{"compound": "(100) surface of HfF₄", "system": "reaction Hf* + 4 F* + 4 Hacac(g) → Hf vacancy + Hf(acac)4(g) + 4 HF(g) at a top Hf atom (originally bonded to 6 F), 1.52 nm² supercell", "method": "r2SCAN+rVV10", "remark": "this method missed its lab check on which materials etch", "overall reaction energy per atom removed [eV]": 3.60}
{"compound": "amorphous HfO₂ with 6.7 F/nm²", "system": "reaction Hf* + 4 F* + TMEDA(g) → Hf vacancy + HfF4(TMEDA)(g) (TMEDA = tetramethylethylenediamine) at a top Hf atom (originally bonded to 5 F and 1 O), 1.19 nm² supercell", "method": "r2SCAN+rVV10", "remark": "not checked against measurements; one patch of a glass that a learned potential made; the surface is metastable, as it has a lower form", "overall reaction energy per atom removed [eV]": 2.15}
{"compound": "glassy AlF₃", "system": "reaction Al* + 3 F* + 3 SiI4(g) → Al vacancy + AlI3(g) + 3 SiFI3(g) at a top Al atom (originally bonded to 5 F), 1.39 nm² supercell", "method": "RPBE//r2SCAN+rVV10", "remark": "r2SCAN+rVV10 missed its lab check on which materials etch; one site of one small amorphous model", "overall reaction energy per atom removed [eV]": 1.81}
{"compound": "glassy HfF₄", "system": "reaction Hf* + 4 F* + 3 CH4(g) → Hf vacancy + HfF(CH3)3(g) + 3 HF(g) at a top Hf atom (originally bonded to 6 F), 1.39 nm² supercell", "method": "r2SCAN+rVV10", "remark": "this method missed its lab check on which materials etch; one site of one small amorphous model", "overall reaction energy per atom removed [eV]": 10.23}
{"compound": "(0001) surface of fluorinated α-Al₂O₃, 15.3 F atoms/nm²", "system": "reaction Al* + 3 F* + HNMe2(g) → Al vacancy + AlF2(NMe2)(g) + HF(g) at a top Al atom (originally bonded to 3 O and 3 F), 1.37 nm² supercell", "method": "HSE06-D3(BJ)//r2SCAN+rVV10", "remark": "r2SCAN+rVV10 missed its lab check on which materials etch", "overall reaction energy per atom removed [eV]": 5.43}
{"compound": "glassy ZrF₄", "system": "reaction Zr* + 4 F* + 2 SiCl4(g) → Zr vacancy + ZrF2Cl2(g) + 2 SiFCl3(g) at a top Zr atom (originally bonded to 6 F), 1.39 nm² supercell", "method": "HSE06-D3(BJ)//r2SCAN+rVV10", "remark": "r2SCAN+rVV10 missed its lab check on which materials etch; one site of one small amorphous model", "overall reaction energy per atom removed [eV]": 2.16}
{"compound": "fluorinated monoclinic HfO2(-111), with 18.3 F per nm²", "system": "reaction Hf* + 4 F* + 2 CH3OH(g) → Hf vacancy + HfF2(OCH3)2(g) + 2 HF(g) at a top Hf atom (originally bonded to already come out onto the surface, 6.3 Å from its site, and has 6 F), in a rebuilt form of the surface, 1.31 nm² cell", "method": "HSE06-D3(BJ)//r2SCAN+rVV10", "remark": "r2SCAN+rVV10 missed its lab check on which materials etch; the surface has many rebuilt forms, and lower ones may exist; the surface is metastable, as it has a lower form", "overall reaction energy per atom removed [eV]": 3.36}
{"compound": "(011̄2) surface of InF₃", "system": "reaction In* + 3 F* + SiCl4(g) → In vacancy + InF2Cl(g) + SiFCl3(g) at a top In atom (originally bonded to 6 F), 1.17 nm² supercell", "method": "rev-vdW-DF2//r2SCAN+rVV10", "remark": "r2SCAN+rVV10 missed its lab check on which materials etch", "overall reaction energy per atom removed [eV]": 3.20}